DFT results

formula  space group  case  theory  result  lab value
Pt2B2O(001) slab  I4/mmm  -  DFT-PBE  workfunction 7.4 eV  -
Th2N2Te  P-3m1  -  DFT-r2SCAN  crystallographic density D_x 9.35 g/cm³; decomposition energy (negative if stable) 83 meV atom⁻¹; cohesive energy 6.74 eV/atom  Th2N2Te ((Na0.25Bi0.75)2O2Cl type, I4/mmm): density 9.44 g/cm³ (X-ray density)
TiN: the TiN(001) surface with 3 O added, structure 382420  -  -  DFT-r2SCAN  energy relative to the starting structure -0.79 eV  -
AgCdInS3  P1  compare: mixture  DFT (LDA)  DFT-LDA bandgap E_g 0.22 eV  -
LaNi2Be2(103) slab  I4/mmm  ISPIN = 1  DFT-r2SCAN  E_surf 1.0 J m-2  -
Mo5SiSb2  I4/mcm  compare: mixture  DFT (LDA)  volume in the local-density approximation 15.76 Å³/atom; energy of formation ΔE_f (DFT-LDA) 0.036 eV/atom  -
Ni6SbTe2  I4mm  -  DFT-PBEsol  enthalpy of formation -0.2 eV/atom  -
Li3Ba4RhP2  R3m  -  DFT-r2SCAN  V/N 30 Å³/atom  -
Mg3BN3  P6_3/m  -  r²SCAN+rVV10  net magnetization 0.0 Bohr magnetons per atom  -
Tl2Zn3O4(110) slab  C2/c  -  r²SCAN+rVV10  E_surf 0.5 J m-2  -
Si with 1×10¹⁷ cm⁻³ B at +0.165% strain  -  -  VASP (PBEsol)  impurity ionization energy 38.0 meV; rms radius r_rms 2.90 nm; carrier freezeout temperature (T_fo) 145 K  -
GaTeCl  P3m1  -  DFT-HSE06  calculated E_g^dir 2.77 eV  -
CaRhSi3  I4mm  (103) surface  DFT-r2SCAN  E_surf 1.2 J m-2  -
AlMo6S8(010) slab  P1  -  DFT-r2SCAN  E_surf 0.7 J m-2  -
Ba2ZnCl6  P2_1/c  -  r²SCAN+rVV10  enthalpy of formation -2.5 eV/atom  -
Zn3TeSe2  P3m1  -  the study of doping limits (r²SCAN+rVV10, against HSE06's band edges)  E_F − E_V at the p-type doping limit -0.77 eV; depth of the n-type pinning level below the bottom of the conduction band -0.11 eV  -